Computed values

lanthanum yttrium scandium oxide LaYSc₂O₆ [P3̄m1], 1:1 superlattice by PBE -> hole mass (harmonic mean over directions) 1.649 m_e
cadmium magnesium zinc selenide CdMgZn₂Se₄ [P3m1] by PBEsol -> hole mass (harmonic mean over directions) 0.306 m_e, shear modulus (Hill average) 19.50 GPa, Young's modulus (Hill average) 52.38 GPa, elastic constant C11 81.88 GPa, elastic constant C12 43.95 GPa, elastic constant C13 37.62 GPa
zinc tin oxide ZnSnO₂ [P4mm], 1:1 superlattice by r²SCAN+rVV10 -> hole mass (harmonic mean over directions) 0.860 m_e
sodium tantalum niobium oxide Na₂TaNbO₆ [Pmm2], 2:2 superlattice by r2SCAN (remark: doubtful) -> hole mass (harmonic mean over directions) 1.627 m_e
A-type yttrium(III) oxide by PBE -> hole mass (harmonic mean over directions) 0.901 m_e
ZnCdTe2 [P3m1], 1 + 1 superlattice by PBE -> hole mass (harmonic mean over directions) 0.173 m_e
GaAl₂P₂As [Imm2] by PBE -> hole mass (harmonic mean over directions) 0.279 m_e
ZnHgSiSe₂S₂ [P4̄], 2:2 superlattice by PBE+D3(BJ)+U -> hole mass (harmonic mean over directions) 0.581 m_e
Zn₄TeSeS₂ [Pm], 2:2 superlattice by LDA -> hole mass (harmonic mean over directions) 0.307 m_e
magnesium zinc cadmium telluride MgZnCd₂Te₄ [P4̄m2], 1:1 superlattice by PBE -> hole mass (harmonic mean over directions) 0.230 m_e
Cd₂Pb₂Se₂TeS [Pm], 1:1 superlattice by r2SCAN -> hole mass (harmonic mean over directions) 0.634 m_e
SnCsClIBr [P4/mmm], 1:1 superlattice by PBE -> hole mass (harmonic mean over directions) 0.059 m_e
GeSnO4 [P21/m] by RPBE (remark: doubtful) -> hole mass (harmonic mean over directions) 2.574 m_e
SnZrSe₂S₂ [P3m1], 2:2 superlattice by PBE+D3(BJ) -> hole mass (harmonic mean over directions) 0.340 m_e
GaIn₃TeSeS₂ [P3m1], 1:1 superlattice by r²SCAN+D3(BJ) -> hole mass (harmonic mean over directions) 0.296 m_e
MgZnCd2Se4 [Pm], 1 + 1 superlattice by PBE -> hole mass (harmonic mean over directions) 0.292 m_e
scandium(III) oxide [P3̄m1] by RPBE+U -> hole mass (harmonic mean over directions) 0.845 m_e
Cs2Pb2Br3Cl3 [R-3m], 1 + 1 superlattice by PBEsol -> hole mass (harmonic mean over directions) 0.149 m_e
AlGaIn₂Sb₂As₂ [Pmm2], 2:2 superlattice by r2SCAN -> hole mass (harmonic mean over directions) 0.072 m_e
ordered Mg₀.₅Hg₀.₅Te [P3m1] by PBE -> hole mass (harmonic mean over directions) 0.153 m_e
AlIn₃As₂P₂ [Pmm2], 2:2 superlattice by PBE -> hole mass (harmonic mean over directions) 0.084 m_e
ordered InI₀.₅Br₀.₅ [Amm2], 1:1 superlattice by r2SCAN -> hole mass (harmonic mean over directions) 0.302 m_e
scandium gallium nitride Sc₂GaN₃ [Immm] by WC -> hole mass (harmonic mean over directions) 0.423 m_e
BaSrO4 [P4/mmm], 1 + 1 superlattice by PBE -> hole mass (harmonic mean over directions) 2.595 m_e
TiZrSrBaO₆ [Pm], 1:1 superlattice by r2SCAN (remark: doubtful) -> hole mass (harmonic mean over directions) 1.363 m_e
zinc cadmium mercury sulfide ZnCdHg₂S₄ [P3m1], 1:1 superlattice by GLLB-SC -> hole mass (harmonic mean over directions) 0.291 m_e
GaCuSeS [P4̄], 2:2 superlattice by PBE -> hole mass (harmonic mean over directions) 0.181 m_e, shear modulus (Hill average) 31.98 GPa, Young's modulus (Hill average) 82.80 GPa, Poisson's ratio (Hill average) 0.294, longitudinal speed of sound in a polycrystal 4.749 km/s, transverse speed of sound in a polycrystal 2.564 km/s
NaMgAs [P4/nmm] by PBEsol (remark: doubtful) -> hole mass (harmonic mean over directions) 0.251 m_e
cesium cadmium lead fluoride Cs₂CdPbF₆ [Fm3̄m], 1:1 superlattice by PBEsol -> hole mass (harmonic mean over directions) 0.838 m_e
NaAgCl2 [P4/mmm], 1 + 1 superlattice by PBEsol -> hole mass (harmonic mean over directions) 0.646 m_e, shear modulus (Hill average) 13.22 GPa, Young's modulus (Hill average) 35.84 GPa, Poisson's ratio (Hill average) 0.355, longitudinal speed of sound in a polycrystal 3.823 km/s, transverse speed of sound in a polycrystal 1.811 km/s
TlScSeS [P2₁/m], 2:2 superlattice by PBEsol -> hole mass (harmonic mean over directions) 0.251 m_e
HfSi₂C₃ [P6₃mc] by PBEsol -> hole mass (harmonic mean over directions) 0.465 m_e